First-principles data

Q: What does LDA give for Co₂MnPd (space group P4/nmm, #129)?
A: The bulk modulus is 229 GPa.

Task: estimate the PET-OMat-S (machine-learned potential) result for LaZnGa (space group Ima2, #46).
Answer: bulk modulus 52 GPa

Q: What does PET-OMat-S (machine-learned potential) give for Sc₅HfAu₄ (space group P4/mmm, #123)?
A: The bulk modulus is 94 GPa.

Task: estimate the SevenNet-0 (machine-learned potential) result for VCoGe₂ (space group P4/nmm, #129) (remark: doubtful: it relaxed to a cell whose proportions differ from the given one's by over 8%).
Answer: bulk modulus 135 GPa

Task: estimate the LDA result for CuAu-ordered In₀.₅Ga₀.₅Sb (space group P-4m2, #115).
Answer: bulk modulus 50 GPa

Q: What does GFN1-xTB (tight binding) give for titanium monocarbide (space group P-6m2, #187) (remark: doubtful: the cell is unstable against strain in DFT)?
A: The bulk modulus is 213 GPa.
Experimentally, TiC (rock-salt, Fm-3m) has a bulk modulus of 242 GPa.

Task: estimate the MACE-MPA-0 (machine-learned potential) result for AuHg₂GaTe₄ (space group I-4, #82).
Answer: bulk modulus 38 GPa

Q: What does PET-OMat-S (machine-learned potential) give for ordered In₀.₆Al₀.₄P₀.₄Sb₀.₆ (space group R3m, #160)?
A: The bulk modulus is 48 GPa.

Task: estimate the PET-OMat-S (machine-learned potential) result for Sr₂ScInTe₄ (space group P2/m, #10).
Answer: bulk modulus 32 GPa

Q: What does PBEsol give for Pb₄MgS₅ (space group I4, #79)?
A: The bulk modulus is 56 GPa.

Task: estimate the SevenNet-0 (machine-learned potential) result for MnCo₂Si (space group Fm-3m, #225) (on the lattice of MnRh2Si).
Answer: bulk modulus 114 GPa

Q: What does PBEsol give for Y2PdAu3Ga4 (space group P-4m2)?
A: The bulk modulus is 114 GPa.

Task: estimate the SevenNet-0 (machine-learned potential) result for TlCdCrI₆ (space group P312, #149).
Answer: bulk modulus 16 GPa

Task: estimate the MACE-MPA-0 (machine-learned potential) result for YGeSi (space group Cmcm, #63).
Answer: bulk modulus 72 GPa

Task: estimate the rVV10 result for C₆FI₂N₃O₆ (space group C2, #5).
Answer: bulk modulus 15 GPa

Q: What does rev-vdW-DF2 give for PtSi₂ (space group Pnnm, #58) (on the lattice of PtGe2)?
A: The bulk modulus is 69 GPa.

Q: What does LDA give for Ge₂CdBr₆ (space group P-31m, #162)?
A: The bulk modulus is 30 GPa.

Task: estimate the MACE-MPA-0 (machine-learned potential) result for MnAl₂TiO₆ (space group R3, #146) (remark: not the ground state).
Answer: bulk modulus 191 GPa

Q: What does PET-MAD-S 1.6 (machine-learned potential) give for ordered In₀.₅Al₀.₅BP₂ (space group P3m1, #156)?
A: The bulk modulus is 97 GPa.

Task: estimate the PET-OMat-S+D3(BJ) (machine-learned potential) result for ordered Ge₀.₄Sn₀.₆S₁.₂Se₀.₈ (space group P3m1, #156).
Answer: bulk modulus 40 GPa

Q: What does PET-OMat-S (machine-learned potential) give for LaAg₂Sn₂ (space group I4/mmm, #139)?
A: The bulk modulus is 64 GPa.

Q: What does PET-OMat-S (machine-learned potential) give for Ag₇Si₂ (space group P-3m1, #164)?
A: The bulk modulus is 87 GPa.

Q: What does PBEsol give for LaPd₄Al (space group Cmmm, #65)?
A: The bulk modulus is 139 GPa.

Task: estimate the PET-OMat-S (machine-learned potential) result for CsTaCl₃ (space group P6₃/mmc, #194).
Answer: bulk modulus 26 GPa

Task: estimate the LDA result for Cr₃Ir (space group Pm-3m, #221).
Answer: bulk modulus 337 GPa

Q: What does PBEsol give for ordered VMn₂Ge₀.₅Si₀.₅ (space group P4/mmm, #123)?
A: The bulk modulus is 254 GPa.

Q: What does SevenNet-l3i5 (machine-learned potential) give for Mg2Hg2STe3 (space group R3m)?
A: The bulk modulus is 34 GPa.

Q: What does PBEsol give for Ni₅GaP (space group P4/mmm, #123)?
A: The bulk modulus is 212 GPa.

Q: What does HSE06 give for NbIrCu₄ (space group F-43m, #216)?
A: The bulk modulus is 210 GPa.

Task: estimate the PET-MAD-S 1.6 (machine-learned potential) result for Pd₂AlSi (space group P2₁/c, #14).
Answer: bulk modulus 139 GPa

Task: estimate the PBEsol result for ScTi₂B₆ (space group P6/mmm, #191) (on the lattice of ScV2B6).
Answer: bulk modulus 306 GPa

Task: estimate the SOGGA11 result for HfMnAuRh (space group F-43m, #216).
Answer: bulk modulus 139 GPa